DFT results

| formula | method | remark | 0 K bond dissociation energy [eV] |
|---|---|---|---|
| vapor-phase FeF2(CO)4 splitting into neutral FeF2(CO)3 and CO fragments | ωB97M-V//ωB97X-D3(BJ) | not checked against measurements; a ground state's spin is unsure | -0.16 |